Calculated properties

Task: estimate the r2SCAN result for MnFe3B3 (Pnma).
Answer: largest site-resolved magnetic moment 2.56 μB, magnetisation μ0M 1.64 T, Fermi-level spin polarization magnitude 36 % and magnetic energy difference ΔE = E_other − EFM (lowest-energy other order) 45 meV per magnetic atom

Task: estimate the r2SCAN result for BaSm2CuO5 (P4/mbm) (remark: 4f moments left out).
Answer: largest site-resolved magnetic moment 0.62 μB, magnetisation μ0M 0.00 T and magnetic energy difference ΔE = E_other − EFM (lowest-energy other order) -1 meV per magnetic atom

Task: estimate the r2SCAN result for Co₃Ni₃C (P3̄m1) (remark: the magnetic order is undecided).
Answer: largest site-resolved magnetic moment 1.99 μB, magnetisation μ0M 1.21 T, Fermi-level spin polarization magnitude 68 % and magnetic energy difference ΔE = E_other − EFM (lowest-energy other order) 0.0 meV per magnetic atom

Q: What does r2SCAN give for MoMn₄C₂ (C2/c)?
A: The largest site-resolved magnetic moment is 3.22 μB, the magnetisation μ0M is 0.15 T, the Fermi-level spin polarization magnitude is 10 % and the magnetic energy difference ΔE = E_other − EFM (lowest-energy other order) is -67 meV per magnetic atom.

Task: estimate the r2SCAN result for Ti₄Mn₆AlGe (Amm2).
Answer: largest site-resolved magnetic moment 2.92 μB, magnetisation μ0M 0.16 T and Fermi-level spin polarization magnitude 2 %

Q: What does r2SCAN give for Cu₂IrO₅ (C2/c)?
A: The largest site-resolved magnetic moment is 0.80 μB, the magnetisation μ0M is 0.00 T, the Fermi-level spin polarization magnitude is 0.00 % and the magnetic energy difference ΔE = E_other − EFM (lowest-energy other order) is -55 meV per magnetic atom.

Task: estimate the r2SCAN+rVV10 result for (O₂)₆Al₁₂(F₂)F₄₆ (P1̄) (remark: the magnetic order is undecided).
Answer: largest site-resolved magnetic moment 0.29 μB, magnetisation μ0M 0.03 T and magnetic energy difference ΔE = E_other − EFM (lowest-energy other order) 0.0 meV per magnetic atom

Q: What does r2SCAN+U give for NbV₂O₆ (P1)?
A: The largest site-resolved magnetic moment is 1.45 μB, the magnetisation μ0M is 0.00 T and the magnetic energy difference ΔE = E_other − EFM (lowest-energy other order) is -4 meV per magnetic atom.

Q: What does r2SCAN+rVV10 give for Cs₂TlMnICl₅ (P4/mmm)?
A: The largest site-resolved magnetic moment is 4.10 μB, the magnetisation μ0M is 0.00 T, the Fermi-level spin polarization magnitude is 0.00 % and the magnetic energy difference ΔE = E_other − EFM (lowest-energy other order) is -7 meV per magnetic atom.

Q: What does r2SCAN+U+rVV10 give for Cu₂CoSbO₅ (P1̄) (remark: the magnetic order is undecided)?
A: The largest site-resolved magnetic moment is 2.59 μB, the magnetisation μ0M is 0.21 T and the magnetic energy difference ΔE = E_other − EFM (lowest-energy other order) is -17 meV per magnetic atom.

Q: What does r2SCAN+U+rVV10 give for NdNi₂SbO₆ (Pnma) (remark: 4f moments left out)?
A: The largest site-resolved magnetic moment is 1.67 μB, the magnetisation μ0M is 0.00 T and the magnetic energy difference ΔE = E_other − EFM (lowest-energy other order) is -8 meV per magnetic atom.

Q: What does r2SCAN+U give for TlFeO(CO3) (P63/m)?
A: The largest site-resolved magnetic moment is 3.80 μB, the magnetisation μ0M is 0.00 T and the magnetic energy difference ΔE = E_other − EFM (lowest-energy other order) is -115 meV per magnetic atom.

Task: estimate the r2SCAN result for Ti2Zn3Sn (P63/mmc).
Answer: largest site-resolved magnetic moment 0.92 μB, magnetisation μ0M 0.00 T, Fermi-level spin polarization magnitude 0.00 % and magnetic energy difference ΔE = E_other − EFM (lowest-energy other order) -14 meV per magnetic atom

Task: estimate the r2SCAN+U result for Cu₂MnTiO₆ (P2/m).
Answer: largest site-resolved magnetic moment 2.65 μB and magnetic energy difference ΔE = E_other − EFM (lowest-energy other order) -36 meV per magnetic atom

Task: estimate the r2SCAN+U+rVV10 result for Ca3Cu8O11 (P2/m).
Answer: largest site-resolved magnetic moment 0.63 μB and magnetisation μ0M 0.00 T

Task: estimate the r2SCAN result for Cu7O4(AsO4)2 (P-1).
Answer: largest site-resolved magnetic moment 0.69 μB and magnetisation μ0M 0.05 T

Task: estimate the r2SCAN+U+rVV10 result for CrMoF₇ (P1).
Answer: largest site-resolved magnetic moment 2.40 μB, magnetisation μ0M 0.00 T and magnetic energy difference ΔE = E_other − EFM (lowest-energy other order) -5 meV per magnetic atom

Q: What does r2SCAN+U give for CuCoInO₄ (P1̄)?
A: The largest site-resolved magnetic moment is 2.47 μB.

Task: estimate the r2SCAN result for YCo (P63/mmc).
Answer: largest site-resolved magnetic moment 1.36 μB, magnetisation μ0M 0.00 T, Fermi-level spin polarization magnitude 0.00 % and magnetic energy difference ΔE = E_other − EFM (lowest-energy other order) -42.1 meV per magnetic atom
Experiment gives YCo (amorphous) a saturation moment per atom of 0.3 μB (film, 4.2 K).

Q: What does r2SCAN give for SmFe4Al8 (P1) (remark: 4f moments left out; the magnetic order is undecided)?
A: The largest site-resolved magnetic moment is 2.93 μB, the magnetisation μ0M is 0.00 T, the Fermi-level spin polarization magnitude is 0.00 % and the magnetic energy difference ΔE = E_other − EFM (lowest-energy other order) is -4 meV per magnetic atom.

Task: estimate the r2SCANh result for PrY₃H₆ (P3̄m1) (remark: 4f moments left out; the magnetic order is undecided).
Answer: largest site-resolved magnetic moment 0.10 μB

Task: estimate the r2SCAN result for CaCu5-type LaNi₅.
Answer: largest site-resolved magnetic moment 0.49 μB, magnetisation μ0M 0.25 T, Fermi-level spin polarization magnitude 56 % and magnetic energy difference ΔE = E_other − EFM (lowest-energy other order) 25 meV per magnetic atom

Task: estimate the r2SCAN+rVV10 result for BiNbSbSe₆ (P2₁/m).
Answer: largest site-resolved magnetic moment 0.68 μB, magnetisation μ0M 0.00 T and magnetic energy difference ΔE = E_other − EFM (lowest-energy other order) -23 meV per magnetic atom

Task: estimate the r2SCAN result for Li₇Fe₄Co₄As₈ (Pmm2) (remark: the magnetic order is undecided).
Answer: largest site-resolved magnetic moment 2.77 μB, magnetisation μ0M 0.00 T, Fermi-level spin polarization magnitude 0.00 % and magnetic energy difference ΔE = E_other − EFM (lowest-energy other order) -107.8 meV per magnetic atom

Task: estimate the r2SCAN result for TiVBe4 (F-43m).
Answer: largest site-resolved magnetic moment 1.81 μB, magnetisation μ0M 0.51 T, Fermi-level spin polarization magnitude 57 % and magnetic energy difference ΔE = E_other − EFM (lowest-energy other order) 15 meV per magnetic atom

Task: estimate the r2SCAN+U result for SrTiO₂ (P4/nmm).
Answer: largest site-resolved magnetic moment 0.86 μB, magnetisation μ0M 0.00 T, Fermi-level spin polarization magnitude 0.00 % and magnetic energy difference ΔE = E_other − EFM (lowest-energy other order) -102 meV per magnetic atom

Q: What does r2SCAN give for Li₂Y₂FeS₅ (P2₁/m)?
A: The largest site-resolved magnetic moment is 3.33 μB, the magnetisation μ0M is 0.00 T and the magnetic energy difference ΔE = E_other − EFM (lowest-energy other order) is -40 meV per magnetic atom.

Q: What does r2SCAN+rVV10 give for La2FeRhTe6 (P-1)?
A: The largest site-resolved magnetic moment is 3.13 μB, the magnetisation μ0M is 0.00 T, the Fermi-level spin polarization magnitude is 0.00 % and the magnetic energy difference ΔE = E_other − EFM (lowest-energy other order) is -94 meV per magnetic atom.

Task: estimate the r2SCAN result for CoNi2Ge2 (C2/m) (remark: the magnetic order is undecided).
Answer: largest site-resolved magnetic moment 2.01 μB, magnetisation μ0M 0.33 T, Fermi-level spin polarization magnitude 24 % and magnetic energy difference ΔE = E_other − EFM (lowest-energy other order) 0.0 meV per magnetic atom

Task: estimate the r2SCAN result for ZrTi₂Nb (Fm3̄m).
Answer: largest site-resolved magnetic moment 1.28 μB, magnetisation μ0M 0.00 T, Fermi-level spin polarization magnitude 0.00 % and magnetic energy difference ΔE = E_other − EFM (lowest-energy other order) -95 meV per magnetic atom

Q: What does r2SCAN+U give for Cu₃HgO₄ (P1̄)?
A: The largest site-resolved magnetic moment is 0.63 μB, the magnetisation μ0M is 0.00 T and the magnetic energy difference ΔE = E_other − EFM (lowest-energy other order) is -33 meV per magnetic atom.

Task: estimate the r2SCAN+U result for Fe₄Hf₃O₁₂ (R3m).
Answer: largest site-resolved magnetic moment 3.83 μB, magnetisation μ0M 0.00 T and magnetic energy difference ΔE = E_other − EFM (lowest-energy other order) -206.3 meV per magnetic atom